* double perovskite Ba$_{2}$HoNbO$_{6}$: r2SCAN volume 15.0 Å³ per atom